First-principles data

Compound	Space group	Functional	Mean plasma frequency [eV]
tetragonal TcHf3Cl2	P4mm	r²SCAN, from the Fermi surface	2.59
cubic Y4Ge3	I-43d	r²SCAN, from the Fermi surface	0.63
cubic Ir2LiB	Fm-3m	PBE, from the Fermi surface	9.19
triclinic AlCu17Ni3Zr13	P1	r²SCAN, from the Fermi surface	1.42
tetragonal Nb2TiO3	P4/mmm	r²SCAN, from the Fermi surface	3.48
rhombohedral GaPdO2	R-3m	r²SCAN+rVV10, from the Fermi surface	3.90
Os2TiAl	Fm-3m	r²SCAN, from the Fermi surface	4.80
hexagonal CuBaP	P63/mmc	r²SCAN, from the Fermi surface	1.40
monoclinic Ir2Pa2Y3	C2	r²SCAN, from the Fermi surface	1.30
monoclinic Al4W	Cm	r²SCAN, from the Fermi surface	2.24
Ba5Ac2Nb16O40	Pm	r²SCAN, from the Fermi surface	2.16
hexagonal Mo3Zr3Si2P	P-62m	PBE, from the Fermi surface	2.74